First-principles data

formula	system	theory	remark	core-level In 3d binding-energy shift (relative to its element's mean in the defect-free film, mean over 23 sites where that is In) [eV]	core-level In 3d binding-energy shift (relative to its element's mean in the defect-free film, lowest of 23 sites where that is In) [eV]	core-level In 3d binding-energy shift (relative to its element's mean in the defect-free film, highest of 23 sites where that is In) [eV]	core-level In 3d binding-energy shift (relative to its element's mean in the defect-free film, mean over the 12 sites where it's bonded to 3 O) [eV]	core-level In 3d binding-energy shift (relative to its element's mean in the defect-free film, mean over the 9 sites where it's bonded to 4 O) [eV]
low-density non-crystalline InGaZnO4 (mass density 5.24 g/cm³)	metal with a share of the trapped electrons at an O vacancy holding one H (charge -1; with two electrons trapped on metals)	r²SCAN ΔSCF	not checked against measurements; a learned potential made the glass; without the cell's charged background, about 0.2 eV higher per unit of positive charge; some sites may ionize in a larger cell; some sites include a lasting rearrangement of the glass; most sites are probably less stable than at charge +1	-0.44	-1.25	0.39	-0.38	-0.61